Calculated properties

Calculations on the reaction O-H* + AlMe2Cl → O-AlMeCl* + CH4 (first ligand exchange) on hydroxyl-covered (0001) face of hexagonal La2O3 with an areal density of 10.0 OH nm⁻² (surface cell area 1.20 nm²) with transition-state theory on rev-vdW-DF2//r2SCAN+rVV10 (remark: r2SCAN+rVV10 missed its lab check on barriers; a higher saddle may lie on the way; a lower path may exist) yield a log10 of the rate constant in s⁻¹ from the adsorbed state at 100 °C of 0.7, a log10 of the rate constant in s⁻¹ from the adsorbed state at 200 °C of 3.1, a log10 of the rate constant in s⁻¹ from the adsorbed state at 300 °C of 4.7 and a log10 of the rate constant in s⁻¹ from the adsorbed state at 400 °C of 5.8.
Calculations on the gas-phase reaction Zn(Me-amd)2 + H2O → Zn(OH)(Me-amd) + HMe-amd (Me-amd: N,N'-dimethylacetamidinato) with ωB97M-V//PBE0-D3(BJ) (remark: not checked against measurements) yield a reaction enthalpy at 298 K of 35.3 kJ mol⁻¹, a Gibbs free energy of reaction at 298 K and 1 bar of 25 kJ mol⁻¹, a Gibbs free energy of reaction at 500 K and 1 bar of 16 kJ mol⁻¹ and a Gibbs free energy of reaction at 700 K and 1 bar of 6 kJ mol⁻¹.
Calculations on the reaction cyclo[CH(SiI)CHCHCHCH]* → cyclo[CH(Si)CHCHCHCH]* + I* on Si-terminated C54-TiSi2(111) with RPBE//rev-vdW-DF2 (remark: no saddle, as the path falls straight to the products) yield an activation energy along the proposed path, from the adsorbed reactant of 0.65 eV.
With DFT (r2SCAN), we obtain for a free-standing 0.75 nm diameter [111] nanowire of Nb (space group Im-3m) (7 atoms per repeat) (remark: this method missed its lab check on elements' work functions; magnetic here, unlike the bulk, perhaps spuriously) an electron work function of 3.75 eV.
Calculations on an O atom (bonded to 3 In; 2.59 Å from the defect) at an O vacancy (charge +2; the missing O was bonded to 3 In; nearest metals In at 2.1 Å, In at 2.6 Å, In at 3.4 Å, In at 3.5 Å and In at 3.5 Å) in a-InZnO (In:Zn = 2:1) with HSE06 on r2SCAN geometries (remark: such values missed their lab check; a learned potential made the glass) yield a ¹⁷O C_Q of 5.92 MHz.
With transition-state theory on r2SCAN+rVV10, we obtain for bis(ethylcyclopentadienyl)ruthenium adsorbed on a full inhibitor layer of bis(dimethylamino)dimethylsilane (bound by SiMe2(NMe2)2 + H* → SiC4H12N* + C2H7N; 3.1 per nm²) on amorphous Ta2O5 with 4.7 OH per nm² (1.27 nm² cell, gas at 10 Pa) (remark: not checked against measurements; one patch of a glass that a learned potential made; the slab has a lower form; with estimated vibrations) a log10 θ_eq of the intact molecule at 250 °C, neglecting reactions of -9.1.
With harmonic transition-state theory on rev-vdW-DF2, we obtain for MoO2(NH2)Br2* → MoO2(NH2)Br* + Br* on the Mo/N-terminated β-Mo2N(001) surface (remark: this method missed its lab check on barriers) a 200 °C forward rate constant, log10(k/s⁻¹) of 11.7, a 300 °C forward rate constant, log10(k/s⁻¹) of 11.8, a 400 °C forward rate constant, log10(k/s⁻¹) of 11.9 and a 300 °C reverse rate constant per site at unit coverages, log10(k/s⁻¹) of 0.0.
With RPBE//rev-vdW-DF2, we obtain for dissociation of adsorbed SiH3N(CH3)2 into SiH2N(CH3)2* and H* on Si-terminated TaSi2(10-12) a forward activation barrier from the adsorbed reactant of 0.13 eV and a transition-state energy relative to the gas-phase reactant of -0.38 eV.
With ωB97M-V/C-PCM//B3LYP-D4 with no outer waters, we obtain for the formation of [Co(CH2N5)2(H2O)4] from [Co(CH2N5)(H2O)5]⁺ and CH2N5⁻ in aqueous solution with loss of H2O (ligand, in any protonation state: 5-aminotetrazolate) (remark: the same calculation in ωB97M-V/SMD missed its lab check) a log10 of the stability constant at 25 °C of 6.4.
With ωB97M(2)//PBE0-D3(BJ), we obtain for the gas-phase reaction Al(N(CH3)2)2F → AlH(N(CH3)2)F + CH3NCH2 (remark: not checked against measurements) a reaction enthalpy at 298 K of 163.0 kJ mol⁻¹.
Calculations on interstitial Co (Co_i) in 4H-silicon carbide (space group P63mc, hexagonal) (4H polytype, charge +1, spin 1, about C3v symmetry, nucleus: Si with 4 C at 1.87 to 1.88 Å, 3.96 Å from the atom with the most spin, mean of 3 alike) with hybrid DFT (HSE06) (remark: the isotropic part lacks core polarization) yield a smallest-magnitude principal value of the ²⁹Si hyperfine tensor of -14.8 MHz, an intermediate-magnitude principal value of the ²⁹Si hyperfine tensor of -14.8 MHz and a largest-magnitude principal value of the ²⁹Si hyperfine tensor of -20.3 MHz.
Calculations on the reaction O-InMe2* + H → O-InMe(CH2)* + H2 (hydrogen abstraction by a radical; following O-H* + InMe3 → O-InMe2* + CH4; the grafted In is bonded to one O and one OH of the surface) on SiO2(101) (α-cristobalite, 4.9 single silanols/nm²) (1.63 nm² surface cell) with HSE06-D3(BJ)//r2SCAN+rVV10 (remark: not checked against measurements) yield an E(TS) − E(adsorbed reactants) of 0.37 eV, an energy of the transition state with respect to the infinitely separated reactants of 0.39 eV, a reverse activation energy relative to the adsorbed products of 0.39 eV and an effective activation barrier E_eff (maximum height of any state above any preceding state, desorption included) of 0.39 eV.
With transition-state theory on optB88-vdW//r2SCAN+rVV10, we obtain for the reaction AcOH → OAc* + H* (by O-H scission; AcOH = acetic acid) on hydroxylated monoclinic ZrO2(-111) facet bearing 4.5 bridging OH groups per square nanometer (at a gas pressure of 10 Pa, in a 1.33 nm² simulation cell) (remark: r2SCAN+rVV10 missed its lab check on sticking probabilities; includes a rearrangement of the surface; no saddle was found; the product can fall back, so it assumes a further step that takes 1 s; with estimated vibrations) a base-10 logarithm of the per-site net rate in s⁻¹ at 150 °C, assuming no competing reactions of 2.4, a base-10 logarithm of the per-site net rate in s⁻¹ at 250 °C, assuming no competing reactions of -0.5, a base-10 logarithm of the per-site net rate in s⁻¹ at 350 °C, assuming no competing reactions of -2.4 and a base-10 logarithm of the per-site net rate in s⁻¹ at 450 °C, assuming no competing reactions of -3.8.
Calculations on In on Si's site in zinc-blende GeSi (space group F-43m) (ordered model, charge -1) with HSE06 (partly with r2SCAN force constants) + T-matrix (remark: not checked against measurements; the real, disordered material conducts heat much less well) yield a resonant frequency of phonon–defect scattering of 2.0 THz.
Calculations on a perovskite-type SrTiO3/SrSnO3 superlattice with (111) interfaces (alternating 1 and 1 cation layers, zero stress, space group P21/c, pseudocubic axes with a ≤ b ≤ c) with DFT-PBEsol (remark: not checked against measurements) yield a unit-cell dimension a of 3.960 Å, a unit cell parameter b of 3.970 Å, a c-axis lattice constant of 3.970 Å, a unit-cell volume per formula unit (V/Z) of 62.40 Å^3, an average bond angle at the anions bridging octahedra of 162.8 deg and a largest cell-angle deviation Δθ_max from 90° of 0.1 deg.
Calculations on CH2CHCHCHO* on Rh(211) with optB88-vdW//rev-vdW-DF2 (remark: the same calculation in rev-vdW-DF2 missed its lab check) yield a formation energy relative to CH4(g), H2O(g) and H2(g) of 2.51 eV.
Calculations on the gas-phase dissociation WHF⁺ → WH + F⁺ with ωB97M-V//ωB97X-D3(BJ) (remark: not checked against measurements) yield a dissociation energy at 0 K of 14.88 eV.
Calculations on CHF2CN → CF2CN + H (gas phase) (parent molecule: difluoroacetonitrile) with PBE0-D3(BJ)//ωB97X-D3(BJ) (remark: not checked against measurements) yield a bond strength (BDE, 0 K) of 3.82 eV.
Calculations on O vacancy in low-density a-InGaZnO4 (density 5.53 g/cm³) (168-atom cell, configuration 7) with DD-PBE0 + transition-state theory with r2SCAN prefactors (remark: a learned potential made the glass; not checked against measurements) yield an activation energy of the defect diffusion coefficient, charge +2, 100–400 °C of 1.74 eV and a log10 of the diffusion prefactor in cm²/s (charge +2, 100 to 400 °C) of -0.6.
With DFT (r2SCAN), we obtain for a Ga atom (neighbours O at 1.82, 1.82 and 1.90 Å; H at 1.98 Å; nearest metal Ga at 2.73 Å; 1.61 Å from the defect) at an O vacancy holding one H (charge 0; as H on metal; the missing O was bonded to 3 Ga and 1 Zn; nearest metals Ga at 1.6 Å, Ga at 1.9 Å, Ga at 2.3 Å, Zn at 2.7 Å and Ga at 3.4 Å) in a-GaZnO (Ga:Zn = 5:1) (remark: a learned potential made the glass; this form is never the stable one in HSE06) a s-like net spin within the atom's PAW radius of 0.026 electrons, a spin-up minus spin-down p occupancy of the atom's PAW sphere of 0.044 electrons and a l = 2 spin population in the atom's PAW augmentation sphere of 0.019 electrons.
Calculations on Sb incorporated on the Ti sublattice (Sb_Ti) in rock-salt titanium mononitride (space group Fm-3m, cubic) with DFT-PBEsol (remark: not checked against measurements) yield a change in defect formation energy at -1.5% volumetric strain under hydrostatic deformation of 239 meV, a change in defect formation energy at +1.5% volumetric strain under hydrostatic deformation of -238 meV, a formation energy relative to the unstrained crystal at -2% biaxial strain in the (001) plane of 509 meV, a formation energy relative to the unstrained crystal at +2% biaxial strain in the (001) plane of -505 meV, a formation energy change ΔE_form (uniaxial stress ∥ [100], -1% strain) of 106 meV and a formation energy change ΔE_form (uniaxial stress ∥ [100], +1% strain) of -106 meV.
With r2SCAN-D4//ωB97X-D3(BJ), we obtain for the gas-phase dissociative ionization e⁻ + Hf(MeCp)Me(OMe) → HfMe(OMe) + MeCp⁺ + 2 e⁻ (remark: not checked against measurements; a ground state's spin is unsure) a thermochemical onset at 0 K of 12.49 eV.
With LAK on r2SCAN geometries, we obtain for an O atom (neighbours Ga at 1.91 Å (which has 5 O), In at 2.10 Å (4 O), In at 2.22 Å (6 O), In at 2.31 Å (6 O); 3.32 Å from the defect) at an O vacancy (charge +1; the missing O was bonded to 1 In and 2 Ga; nearest metals Ga at 1.7 Å, In at 1.9 Å, Ga at 2.6 Å, Ga at 3.3 Å and In at 3.4 Å) in a-InGaO (In:Ga = 1:1) (remark: not checked against measurements; a learned potential made the glass; this form is never the stable one in HSE06) an isotropic ¹⁷O hyperfine constant a_iso of -25.3 MHz, a ¹⁷O hyperfine tensor eigenvalue closest to zero of -15.2 MHz, an intermediate-magnitude principal value of the ¹⁷O hyperfine tensor of -15.4 MHz and a ¹⁷O hyperfine principal value (largest in magnitude) of -45.2 MHz.
With transition-state theory on ωB97M-V//PBE0-D3(BJ), we obtain for the gas-phase reaction HfF4 + H2O → HfF3(OH) + HF (remark: not checked against measurements; the saddle lies below the separated products; the barrier from the reactants' complex may be much higher) a log10 of the pseudo-first-order rate constant in s⁻¹ at 100 Pa of co-reactant and 200 °C of 3.1, a log10 of the pseudo-first-order rate constant in s⁻¹ at 100 Pa of co-reactant and 300 °C of 3.2 and a log10 of the pseudo-first-order rate constant in s⁻¹ at 100 Pa of co-reactant and 400 °C of 3.2.
With ωB97X-D3(BJ), we obtain for gaseous MoO2H (name: hydridodioxomolybdenum) a Hirshfeld charge of the molybdenum atom of 0.83 e, a Hirshfeld charge q(O) per atom of -0.35 e, a Hirshfeld charge of the hydrogen atom of -0.13 e, a spin population (Hirshfeld) of the molybdenum atom of 0.91, a per-atom O Hirshfeld spin population of 0.04 and a spin population (Hirshfeld) of the hydrogen atom of 0.00.
Calculations on amorphous Cu50Ta50 with one Cu atom replaced by Ta (unweighted average over sites) with PBEsol on r2SCAN geometries (remark: not checked against measurements; a learned potential made the glass; some hops differ from the host atom's; only 2 sites gave a value; sites were chosen for an easy hop of the host's atom) yield a binding energy of the solute–V_Cu pair at neighbouring sites (positive = bound) of 0.54 eV.
With DFT (r2SCAN), we obtain for an In atom (bonded to 6 O; 3.97 Å from the defect) at an O vacancy holding one H (charge +1; as H on metal; the missing O was bonded to 3 In; nearest metals In at 1.9 Å, In at 2.0 Å, In at 2.9 Å, In at 3.6 Å and In at 3.7 Å) in non-crystalline In2O3 (remark: such values missed their lab check, which had only other elements; a learned potential made the glass) a C_Q(¹¹⁵In) of -75 MHz and an asymmetry η_Q of the quadrupole coupling tensor of 0.81.
With harmonic transition-state theory on rev-vdW-DF2, we obtain for the reaction Co(Me-amd)* → Co(CH3NC(CH3)NCH2)* + H* on Al/Co-terminated CoAl(110) (Me-amd: N,N'-dimethylacetamidinate) (remark: this method missed its lab check on barriers; the program warned about an electronic state) a 300 °C reverse rate constant per site at unit coverages, log10(k/s⁻¹) of 3.2.
With scalar-relativistic r2SCAN, we obtain for a single gas-phase pair of neutral Ti and Kr atoms (lowest-energy spin-unrestricted solution found) a ⟨S²⟩(R = 0.25 Å) of 2.01, a ⟨S²⟩(R = 0.3 Å) of 2.01, a ⟨S²⟩(R = 0.35 Å) of 2.01, a ⟨S²⟩(R = 0.4 Å) of 0.00, a ⟨S²⟩(R = 0.45 Å) of 0.00 and a ⟨S²⟩(R = 0.5 Å) of 0.00.
Calculations on the gas-phase silylation MoO2(acac)2 + SiH4 → MoO2(SiH3)(acac) + Hacac (Hacac: acetylacetone (enol), acac: acetylacetonate) with ωB97M-V//ωB97X-D3(BJ) (ωB97X-V for some structures) yield a quantum tunnelling correction factor at 100 °C from the Eckart model for the highest transition state of 4.3, a quantum tunnelling correction factor at 200 °C from the Eckart model for the highest transition state of 2.2, a quantum tunnelling correction factor at 300 °C from the Eckart model for the highest transition state of 1.7 and a quantum tunnelling correction factor at 400 °C from the Eckart model for the highest transition state of 1.5.
Calculations on the gas-phase silylation BBr3 + SiH4 → BBr2SiH3 + HBr with CCSD(T)//ωB97X-D3(BJ) (remark: not checked against measurements; its basis overbinds saddles with such heavy atoms, so the barrier is probably too low) yield a 298 K activation enthalpy for the singlet channel measured from the separated-reactant asymptote of 153.1 kJ mol⁻¹.
Calculations on a single Ru adatom on Si-substituted Cu(100) (Si in 1/4 of the top layer) with DFT-PBEsol (remark: not checked against measurements; the adatom is metastable, as it's lower once it enters or rearranges the surface; functionals disagree on its spin; the added element's arrangement is assumed) yield a minimum activation energy for surface diffusion by hopping of 1.633 eV and an adatom–substrate atom exchange barrier of 0.124 eV.